Calculated properties

Crystal & Space group & System & Functional & Remark & Result \\
\hline
cubic Al$_{4}$CoCdO$_{8}$ & F$\bar{4}$3m & - & HSE06 & - & maximum local spin moment 2.703 μB \\
monoclinic OsSc$_{2}$LiO$_{6}$ & P2$_{1}$/c & - & r²SCAN & - & maximum local spin moment 2.118 μB \\
monoclinic CoAuNa$_{2}$O$_{4}$ & Pm & +1% biaxial strain in the (100) plane & PBEsol & - & maximum local spin moment 1.495 μB; energy relative to the unstrained structure 0.583 meV per atom; ⟨σ$_{∥}$⟩ (tension positive) 0.922 GPa \\
tetragonal MnCuRbTe$_{2}$ & I$\bar{4}$m2 & +2.4% uniaxial strain along [001] & LDA & - & maximum local spin moment 4.008 μB \\
tetragonal VCa$_{2}$O$_{4}$ & I$\bar{4}$2d & spins ferromagnetic & MS2 & - & maximum local spin moment 0.902 μB; median energy of optical transitions 7.569 eV \\
monoclinic CrSO$_{4}$ & C2/c & - & LC-ωPBE & - & maximum local spin moment 3.687 μB; median energy of optical transitions 20.39 eV \\
trigonal CrRbSe$_{2}$O$_{8}$ & P$\bar{3}$ & on the lattice of RbCrS2O8 & HSE06 & - & maximum local spin moment 2.850 μB \\
monoclinic IrMnO$_{4}$ & P2/m & - & HSE06+D3(BJ) & doubtful & maximum local spin moment 3.259 μB \\
tetragonal Cd$_{2}$GaFe$_{3}$ & P4/mmm & on the lattice of Fe3GaAl2 & HSE06 & - & maximum local spin moment 2.953 μB \\
monoclinic V$_{2}$NiMnO$_{7}$ & C2 & -4.5% uniaxial strain along [001], other dimensions held & LDA & not the ground state & maximum local spin moment 4.384 μB \\
trigonal MgEu$_{2}$H$_{6}$ & P$\bar{3}$m1 & - & r²SCAN & - & maximum local spin moment 6.560 μB \\
ZrNb3CrN5 & Imm2 & - & HSE06 & - & maximum local spin moment 2.788 μB \\